{"compound": "potassium hexabromoselenate(IV)", "space_group": "Fm-3m", "system": "uniaxially strained by -2% along [111]", "method": "PBE+D3", "calculated direct gap Eg,dir [eV]": 1.929}
{"compound": "CoAl3", "space_group": "Pm-3m", "system": "-3% uniaxial strain along [111]", "method": "MEAM (force field)", "remark": "without LO-TO splitting", "top zone-centre optical mode [1/cm]": 419}
{"compound": "CoPdNi2Ge4", "space_group": "Pm", "method": "DFT (LDA)", "N(E) within ~0.2 eV of EF [states/eV per atom]": 0.318}
{"compound": "Co2NiSi6", "space_group": "Cmcm", "method": "DFT (r2SCAN)", "remark": "doubtful: it includes the strain energy of another functional's geometry", "enthalpy of formation [eV/atom]": -0.42}